clean Cu(111), reaction C5H9O2* + H2O → tBuCOOH + OH* at a full inhibitor layer of pivalic acid (bound by tBuCOOH → C5H9O2* + ½ H2; 3.4 per nm²), 1.48 nm² surface unit cell, gas-phase pressure of 10 Pa by transition-state theory on optB88-vdW//r2SCAN+rVV10 (remark: r2SCAN+rVV10 missed its lab check on layers' densities and losses; a higher saddle may lie on the way) → Arrhenius activation energy for reaction from the adsorbed state (250 °C) 0.63 eV, log10 of the surface reaction rate constant relative to the adsorbed state, k in s⁻¹, T = 250 °C 7.6, log10 of the reaction probability per impingement at T = 250 °C -5.6
bare m-HfO₂(1̄11) surface, top Hf atom (originally bonded to 6 O) carrying 2 CF3COO (the surface has 2 H on its O atoms), surface unit cell of 1.31 nm² by r2SCAN+rVV10 (remark: a state may be metastable) → Hf Bader charge 2.75 e, summed ligand Bader charge -1.56 e, distance the Hf atom is displaced outwards -0.02 Å, bond length from the Hf atom to its nearest bonded surface atom 2.04 Å, remaining back-bond count of the Hf atom to the surface 5
clean anatase TiO₂(101), Cl atom (bonded to 2 Ti of the surface) of the adsorbed product of the step MoO2Cl* → MoO2* + Cl* (earlier: MoO2Cl2 dissociates at its bond to Cl), areal coverage of 0.86 per square nanometer by r2SCAN ΔSCF on r2SCAN+rVV10 geometries (remark: not checked against measurements; the product may have lower forms) → EB(Cl 2p3/2) − EB(Cl 2p3/2, Cl bonded to Mo in MoO₂Cl₂ gas) -2.63 eV, initial-state contribution to the Cl 2p3/2 core-level shift relative to Cl bonded to Mo in gas-phase MoO₂Cl₂ -1.01 eV, final-state component ΔE_final of the Cl 2p3/2 shift from Cl bonded to Mo in MoO₂Cl₂ gas -1.62 eV
OH-functionalized amorphous SiO₂ at 4.1 OH/nm², etch step (*O)3SiF + CH3F(g) → (*O)2SiF2 + *OCH3 (CH3F breaking the Si-O back bond), at the silicon atom that originally has one 1.58 Å Si-F bond and 1.60, 1.61 and 1.63 Å Si-O bonds, losing the 1.63 Å bond, 1.45 nm² per cell by transition-state theory on HSE06-D3(BJ)//r2SCAN+rVV10 with a CCSD(T) cluster correction (remark: r2SCAN+rVV10 missed its lab check on barriers; one patch of a glass that a learned potential made; one site of one small amorphous model; the reference surface relaxed to a lower form; the surface is metastable, as it has a lower form) → log10 of the rate of passage through the TS in s⁻¹ per free site from the gas-phase reactant at 1 Torr and 25 °C -39.1, log10 of the rate of passage through the TS in s⁻¹ per free site from the gas-phase reactant at 1 Torr and 250 °C -21.4, log10 of the rate of passage through the TS in s⁻¹ per free site from the gas-phase reactant at 1 Torr and 600 °C -11.7, log₁₀ of the surface reaction rate constant k (s⁻¹) from the adsorbed state at 25 °C -34.8, log₁₀ of the surface reaction rate constant k (s⁻¹) from the adsorbed state at 250 °C -14.9, log₁₀ of the surface reaction rate constant k (s⁻¹) from the adsorbed state at 600 °C -4.2
Ti-for-N substitution in a suspended h-BN monolayer by HSE (remark: the same atoms are lower as another defect; the spin is unsure; such sites, shapes and spins missed their lab check) → N_↑ − N_↓ (q = +1) 2 μB
alpha-silicon nitride, Pᵢ by r²SCAN (remark: the spin is unsure; a lower state may be missing) → m_loc(P), q = +2, PAW-sphere projection 0.39 μB, m_loc(P), q = 0, PAW-sphere projection 0.38 μB
P6₃mc phase of GaN with 2.08% of its gallium atoms replaced by germanium (9.2×10²⁰ cm⁻³), without spin-orbit coupling, periodic arrangement of neutral dopant atoms, undoped bulk r2SCAN cell dimensions by HSE06 on r2SCAN geometries (remark: not checked against measurements) → v_doped/v_undoped (band velocity at the Fermi surface, supercell folding corrected) 1.02, spectral weight of the unfolded band at the Fermi surface 97 %, Ge-projected weight of the band at EF 2.0 %, fraction of the band on the replaced host atom prior to doping, at the Fermi surface 0.7 %
Hf(C₃H₂O₄)(OH)₄²⁻ (aq), octahedral, singlet, ligand bound by 2 carboxyl O; ligand, in any protonation state: malonate by B3LYP-D4/C-PCM with no outer waters → O-H bond distance (most positive H) 0.966 Å, ZPE correction 265.9 kJ/mol, coordination number of the Hf center 6
GaMe3 adsorbed on bare C54-TiSi2(001), coverage 0.64 per nm², reacted: split into GaC2H6 (on Si and Ti) and CH3 (on Si and Ti), 1 Ga-C bond opened by r2SCAN+rVV10 (remark: not checked against measurements; the thin slab distorts; the surface is metastable, as it has a lower form; other products may be lower) → E_ads for reactive adsorption from the gas phase (negative if exothermic) -2.31 eV
vapor-phase RuCl₃(NH₂) splitting into neutral RuCl₃ and NH₂ fragments by PBE0-D3(BJ)//ωB97X-D3(BJ) (remark: not checked against measurements) → BDE(0 K) 2.39 eV
amorphous InGaZnO4, O atom (bonded to 1 In and 3 Zn; 2.80 Å from the defect) at interstitial H (charge +1; as a hydroxyl; nearest metals Ga at 2.5 Å, Zn at 2.5 Å, Zn at 2.5 Å, Zn at 2.6 Å and Ga at 3.0 Å) by LAK on r2SCAN geometries (remark: such values missed their lab check; a learned potential made the glass) → oxygen-17 quadrupolar coupling C_Q 3.24 MHz
Nb at the [001] Σ13 (510) symmetric tilt grain boundary in bcc Mo, solute concentration at the boundary of 1 atom/0.76 nm² by RPBE (remark: the same calculation in r2SCAN missed its lab check) → minimum segregation energy over all sites, relative to a substitutional site in bulk Mo (negative if bound) -0.40 eV